DFT results

PBE0-D3(BJ) gives the gas-phase reaction HfCp(OH)3 → HfCp(OH)2 + OH (remark: not checked against measurements) a BDE at 298 K of 497.6 kJ mol⁻¹ and a reaction entropy at a temperature of 298 K and a pressure of 1 bar of 140 J/(mol K).
r²SCAN+rVV10 gives one Ne atom in Si₄₄N₆₂H₂₆ supercell representing amorphous SiN:H with 20 at% H (at one cell's bottleneck, in a ring of 9 Si and 9 N atoms, centred 1.67 Å from the nearest atom of the undisturbed glass, closest contact Ne to H 2.04 Å, at the transition state) (remark: the glass is a bond-switching model) a net atomic charge on Ne (Bader) of -0.04 e, a largest single-atom displacement of the glass network of 0.42 Å and a glass-network distortion energy ΔE_dist of 0.16 eV.
r2SCAN gives F replacing O (F_O) in monoclinic IGZO (P2/m, #10) (Ga and Zn ordered in rows, charge +1, on the O site with 1 Zn at 1.98 Å and 3 In at 2.15 to 2.17 Å) (remark: such values missed their lab check) an initial-state ΔEB(O 1s) w.r.t. perfect crystal (avg. of 2 atoms at r = 2.8 Å from defect center, lower-valued of 2 site types at this r) of 0.53 eV, an initial-state O 1s core-level binding energy shift relative to the pristine crystal for an atom 2.8 Å from the defect center (higher value of 2 inequivalent site types at that distance) of 0.59 eV, an initial-state O 1s core-level binding energy shift relative to the pristine crystal for an atom 2.9 Å from the defect center of 0.34 eV, an initial-state O 1s BE shift vs. the perfect crystal (avg. of 2 atoms, 3.0 Å from defect center) of 0.29 eV, an initial-state O 1s BE shift vs. the perfect crystal (avg. of 5 atoms, 3.3 Å from defect center) of 0.34 eV and an initial-state O 1s core-level binding energy shift relative to the pristine crystal for an atom 4.3 Å from the defect center of 0.48 eV.
r²SCAN+rVV10 predicts that a surface Mo atom (bonded to 10 Mo, and to Cl of the adsorbate; level with the adsorbate-free surface's top heavy atom; one of 7 alike) beside reacted SiCl4 (split into ClSi (on Mo) and 3 × Cl (on Mo)) on clean Mo(110) surface (coverage 0.89 per nm²) (remark: other products may be lower) has a length of the shortest molybdenum–molybdenum bond of 2.57 Å, a longest Mo–Mo bond of 3.17 Å and a surface–adsorbate Mo–Cl bond length of 2.57 Å.
r²SCAN-D4//ωB97X-D3(BJ) predicts that gaseous Sn(allyl)Me3 (name: (allyl)trimethyltin) (remark: not checked against measurements) has a vertical ionization potential of 8.10 eV and an adiabatic ionization energy (AIE) of 7.34 eV.
HSE06 + transition-state theory with r²SCAN prefactors gives oxygen vacancy in amorphous In–Ga–Zn–O (In:Ga:Zn = 5:1:6) (162-atom sample no. 1) (remark: a learned potential made the glass; not checked against measurements; the highest saddle's energy is only estimated) an activation energy for defect diffusion (charge +2, 100–400 °C) of 1.18 eV and a common logarithm of the pre-exponential diffusion constant D₀ in cm² s⁻¹, charge state +2, 100 to 400 °C of -1.4.
r²SCAN+rVV10//rev-vdW-DF2 gives SiF₂I(ads) → SiFI(ads) + F(ads) on Si-terminated C54-phase TiSi₂(111) (remark: not checked against measurements) a surface reaction energy ΔE, each adsorbate in its own cell of 0.46 eV.
r²SCAN+rVV10//rev-vdW-DF2 gives the dissociation of adsorbed HCN into adsorbed CH and adsorbed N on the N/Ti-terminated (100) surface of TiN (remark: the same calculation in rev-vdW-DF2 missed its lab check) an Ea from the adsorbed reactant of 2.65 eV and a transition-state energy referenced to the vapor-phase reactant of 1.75 eV.
harmonic transition-state theory on RPBE//rev-vdW-DF2 gives the elementary step CoF* → Co* + F* on Co/Si-terminated CoSi(100) (remark: the saddle has no imaginary mode on a rigid slab) a log₁₀ of the forward rate constant kf (s⁻¹) at 200 °C of 8.4, a log₁₀ of the forward rate constant kf (s⁻¹) at 300 °C of 9.2, a log₁₀ of the forward rate constant kf (s⁻¹) at 400 °C of 9.8 and a common logarithm of the rate constant of the back reaction in s⁻¹ per site, at 300 °C and unit coverages of 8.4.
RPBE on r²SCAN geometries predicts that tungsten interstitial in amorphous TaN (relaxed from the largest voids, mean over sites) (remark: not checked against measurements; a learned potential made the glass; the glass settled further at some sites) has a formation energy with μ_W = E(bulk W) of 1.35 eV.
r²SCAN+rVV10 gives the reaction MoOCl4 → MoOCl3* + Cl* on disordered RuO₂ layer on Ru(0001), with 3.8 OH per nm² (a model of ruthenium's native oxide) (1.57 nm² cell) (remark: a structure isn't fully relaxed; one patch of a glass that a learned potential made) a Bader atomic charge of the Ru atom taking part in the reaction, at the transition state of 1.28 e, a Bader atomic charge of the O atom taking part in the reaction, at the transition state of -1.17 e, a Bader atomic charge of the Mo atom taking part in the reaction, at the transition state of 2.30 e and a Bader atomic charge of the Cl atom taking part in the reaction, at the transition state of -0.52 e.
ωB97X-D3(BJ) predicts that gaseous AlMe2(NMe2) (name: (dimethylamido)dimethylaluminium) has a central atom–ligand distance d(Al–C) of 1.955 Å, a r(Al-N) of 1.781 Å, a C–Al–C angle of 125 ° and a ∠C–Al–N of 118 °.